DFT results

Formula	Case	Method	Remark	Result
elementary step Rh(cyclo[C(CH2)CHCHCHCH])(CHD)* → Rh(CHD)* + cyclo[C(CH2)CHCHCHCH]* over Rh(100)	chd: 1,3-cyclohexadiene	optB88-vdW//rev-vdW-DF2	this method puts whole depositions too far uphill; an adsorbate's ring lies on the surface, and has nearly left its metal	reaction energy (each species adsorbed separately) -0.15 eV
the reaction SiHCl3* → SiHCl2* + Cl* on Si-terminated CoSi2(111) precovered with 3.4 (EtCp) per nm²	1.49 nm² cell	r2SCAN+rVV10//rev-vdW-DF2	not checked against measurements; the layer rearranges into a lower form than its reference; the layer has a lower arrangement that the search missed	reaction energy (each species adsorbed separately) -0.22 eV
otherwise clean Ge (001)-2×1 surface with −3.0% in-plane lattice strain	reaction SiH2Cl* → SiH2* + Cl* (decomposition of an adsorbed fragment; the group's Cl moves to a surface Ge atom that is three or more bonds from its site, and its Si atom bonds to a surface Ge atom that is two bonds from its site) at the two atoms of one dimer (Ge-SiH2Cl and Ge-Cl), lateral cell area of 2.41 nm²	r2SCAN+rVV10	not checked against measurements; the reference surface relaxed to a lower form	reaction energy (to the product, at the best site found) -0.05 eV
dissociation of adsorbed NH3 to adsorbed NH2 and H on Mo(321) with 1.8 preadsorbed acetylacetonate ligands per nm²	1.67 nm² cell, acac: acetylacetonate	optB88-vdW//rev-vdW-DF2	not checked against measurements; the layer has a lower arrangement that the search missed	reaction energy (each species adsorbed separately) -1.26 eV
α-cristobalite SiO2(101) surface with a single-silanol density of 4.9 nm⁻²	reaction O-InMe2* → O-In(CH2)* + CH4 (hydrogen transfer between ligands; following O-H* + InMe3 → O-InMe2* + CH4; the grafted In is bonded to one O and one OH of the surface), lateral cell area of 1.63 nm²	HSE06-D3(BJ)//r2SCAN+rVV10	not checked against measurements; other bonds change too	reaction energy (to the separated products) 0.02 eV
SiHN(CH3)2_ad → SiN(CH3)2_ad + H_ad on the (010) facet of ScSi terminated by both Sc and Si (axis lengths c < a < b)	-	optB88-vdW//rev-vdW-DF2	not checked against measurements	reaction energy (each species adsorbed separately) -0.17 eV
CF2C(OH)CHC(CF3)OH* → CF3C(O)CHC(CF2)OH* + H* step on a η2-CuAl(001) slab with Al/Cu termination, Miller indices referred to axes b < c < a	-	r2SCAN+rVV10//rev-vdW-DF2	not checked against measurements	reaction energy (each species adsorbed separately) -0.49 eV
H-covered Si(110) surface, apart from the reacting sites	reaction Cl* + H* → HCl(g) (recombinative desorption) at two top atoms that face each other across a trough (Ge-Cl and Ge-H), lateral cell area of 1.25 nm²	RPBE//r2SCAN+rVV10	not checked against measurements	reaction energy (to the separated products) 1.85 eV
Si30B8O72 model of borosilicate glass with four B for every 15 Si	reaction Si-O + NH3 → Si-NH2 + H-O of one molecule with one Si-O bond, for a single site chosen for its low-energy transition state, bond length 1.62 Å, the Si under attack bound to 4 O and the departing O to 1 B and 1 Si at 126° to that bond	r2SCAN+rVV10	this method missed its lab check on reaction energies; the glass is a bond-switching model; other bonds change too	reaction energy (from the free gas and the empty glass, negative if favourable) 0.27 eV
reaction Ir(EtCp)(chd)* → Ir(EtCp)* + chd* on Ir(100)	chd: 1,3-cyclohexadiene	optB88-vdW//rev-vdW-DF2	this method puts whole depositions too far uphill; an adsorbed state has a lower form, perhaps behind a barrier	reaction energy (each species adsorbed separately) -4.12 eV
elementary step SiI2OCH(CH3)2* → SiIOCH(CH3)2* + I* at the Si/Ti-terminated (0001) surface of Ti5Si3	-	rev-vdW-DF2	not checked against measurements; the program warned about an electronic state	reaction energy (each species adsorbed separately) -1.39 eV
adsorbed PF decomposing to F* and P* on Ni/Si-terminated NiSi(010) in the b < a < c setting	-	RPBE//rev-vdW-DF2	not checked against measurements	reaction energy (each species adsorbed separately) -1.26 eV
H-covered In0.5Ga0.5P(001)-2×2	reaction SiH4(g) + H* → SiH3* + H2(g) (exchange with a surface group; the molecule's H atom bonds to the surface group's H atom, and the rest of the molecule stays on the surface) at a surface P atom, one H on each dimer, 1.28 nm² cell	r2SCAN+rVV10	not checked against measurements; one random arrangement of the alloy	reaction energy (from the separated reactants to the separated products) -0.17 eV; reaction energy (from the separated reactants to the separated products, at the best site found) -0.33 eV; reaction energy (from the separated reactants to the adsorbed products, before desorption) -0.20 eV; desorption energy of the gaseous product 0.03 eV
the reaction Pt(C2H5)F5* → Pt(C2H4)F5* + H* on Pt(111)	-	RPBE//rev-vdW-DF2	this method puts whole depositions too far uphill	reaction energy (each species adsorbed separately) 0.36 eV
hydroxylated (0001) surface of wurtzite-type ZnO, bearing 5.6 bridging OH groups per square nanometre	reaction OH* + tBuOH → OtBu* + H2O (surface group's replacement), lateral cell area of 1.08 nm²	RPBE//r2SCAN+rVV10	not checked against measurements; the polar slab has an unscreened field; the product isn't quite the equation's	reaction energy (from the separated reactants to the separated products) 0.61 eV; reaction energy (from the separated reactants to the adsorbed products, before desorption) -0.10 eV; desorption energy of the gaseous product 0.71 eV
diamond(001)-2×1 with the rest of the surface covered by H	reaction CH3* + H* → CH4(g) (recombinative desorption) at the two atoms of one dimer (C-CH3 and C-H), lateral cell area of 1.01 nm²	ωB97M-V//r2SCAN+rVV10	not checked against measurements	reaction energy (to the separated products) 3.16 eV; reaction energy (to the adsorbed products, before desorption) 3.01 eV; desorption energy of the gaseous product 0.16 eV
amorphous CaMgSi2O6	reaction Mg-O + HF → Mg-F + H-O of one molecule with one Mg-O bond, at one 1.9 Å bond picked for a low transition state, with the attacked Mg bonded to 4 O, and the leaving O to 1 Si and 1 Mg at an angle of 141° to the bond	rev-vdW-DF2 on r2SCAN+rVV10 geometries	the same calculation in r2SCAN+rVV10 missed its lab check on reaction energies; a learned potential made the glass; other bonds change too; the search is unsure in glasses with a metal; the molecule falls apart with no barrier; the attacked bond doesn't fully break	reaction energy (from the free gas and the empty glass, negative if favourable) -1.01 eV
cleavage of CH3CCH* into CH2CCH* and H* on the Al/Cu-terminated (101) surface of θ-phase CuAl2	-	rev-vdW-DF2	not checked against measurements	reaction energy (each species adsorbed separately) 0.40 eV
Si(111) with a single hydrogen atom chemisorbed on each first-layer silicon atom	etch step (*Si)2SiI2 → the surface without it + SiI2(g) (SiI2 leaving; once the site has reacted with 1 HI), 1.15 nm² slab model	RPBE//r2SCAN+rVV10	not checked against measurements; the product is barely a minimum	reaction energy (to the adsorbed products, before desorption) 1.78 eV
the reaction CH3OH* → CH3* + OH* on Ru(10-15) precovered with 8.9 CO per nm²	1.35 nm² cell	r2SCAN+rVV10//rev-vdW-DF2	not checked against measurements; the layer rearranges into a higher form than its reference, and a lower one may exist; the search may have missed a lower arrangement of the layer	reaction energy (each species adsorbed separately) -0.76 eV
reaction Si3H8* → SiH3SiHSiH3* + H* on Ru/Si-terminated CsCl-type RuSi(110) precovered with 7.2 Cl per nm²	lateral cell area: 0.97 nm²	optB88-vdW//rev-vdW-DF2	not checked against measurements; the surface itself rearranges; the layer rearranges into a higher form than its reference, and a lower one may exist; it may split as it lands; an adsorbate has partly split; an adsorbed state may be short-lived	reaction energy (each species adsorbed separately) 0.21 eV
SiH3I* → SiH3* + I* on the Si-terminated Mo5Si3(110) surface	-	rev-vdW-DF2	not checked against measurements	reaction energy (each species adsorbed separately) -1.22 eV
adsorbate-free amorphous Al2O3	ligand transfer O* + NbCl5 → O-NbCl4* + Cl*, which hands Cl to a top Al atom (originally bonded to 3 O), A = 1.11 nm² per surface cell	r2SCAN+rVV10	not checked against measurements; one patch of a glass that a learned potential made	reaction energy (from the separated reactants to the product) -2.32 eV
NH2/OH/NH-terminated a-Si2N2O (1.7, 3.4 and 3.4 groups/nm², respectively)	etch step (*NH)2(*O)SiF + HCl(g) → (*NH)(*O)SiClF + *NH2 (HCl breaking the Si-N back bond), Si site with initial bond lengths Si–F 1.59 Å, Si–O 1.64 Å, Si–N 1.69 and 1.71 Å, 1.71 Å bond cleaved, 1.18 nm² cell	rev-vdW-DF2//r2SCAN+rVV10	not checked against measurements; its edge-sharing tetrahedra may be unusually reactive; one patch of a glass that a learned potential made; one site of one small amorphous model; the surface is metastable, as it has a lower form	reaction energy (from the separated reactants to the product) -0.61 eV